DFT results

Compound  Symmetry  Case  Method  Volume per atom [A^3/atom]
HfPtCo2Ni2  P-4m2  4:4 superlattice  PBEsol  12.4
Ga2TeSSe  Cc  -  r²SCAN  28.9
FrCsPtH2  P4/nmm  4:4 superlattice  HSE06  27.7
SrCaO2  P-3m1  3:3 superlattice  HSE06  15.5